Simulation summary

r²SCAN gives Hf3Pd2Zn in P4mm an E_form of -0.50 eV atom⁻¹.

LAK predicts that Al2NiY in P4/mmm has a D(E) averaged from about 0.4 eV below to about 0.4 eV above EF of 0.632 states/eV per atom.

r²SCAN gives Ru2Pt3 in R-3m (+0.8% biaxial strain in the (0001) plane) an average volume per atom of 14.7 Å³/atom.

PBEsol+D3 predicts that AlCu2 in C2/m has a D(E) averaged from about 0.2 eV below to about 0.2 eV above EF of 0.250 states/eV per atom.

r²SCAN predicts that H4LiNa3S4 in P1 has a static εr of 4.6.

r2SCAN+rVV10 predicts that Co2NiSn2 in R3m (remark: doubtful: it includes the strain energy of another functional's geometry) has an E_form of 0.29 eV atom⁻¹.

optB88-vdW gives MoSi2-type AlAu2 in I4/mmm a minimum optical phonon frequency ω_min at the Γ point (imaginary modes negative) of 78.11 cm-1.

GGA-PBEsol predicts that RhCd2 in P4/mmm has an E_form of -0.11 eV atom⁻¹.

r2SCAN+rVV10 predicts that CrB-type AlHf has an average volume per atom of 18.6 Å³/atom.

r²SCAN predicts that Al5As6In in P-31m (under uniaxial strain of -2% in the [1-100] direction) has a D(E) averaged from about 0.4 eV below to about 0.4 eV above EF of 0.264 states/eV per atom, a strain energy Es of 2.470 meV/atom and a uniaxial stress (tension positive) of -2.045 GPa.

OFR2 predicts that CuAu-type MnRh has an E_form of -0.23 eV atom⁻¹.

r²SCAN gives Mg2TaN3 in Cmc21 (remark: without LO-TO splitting) a top zone-centre optical mode of 863 cm-1.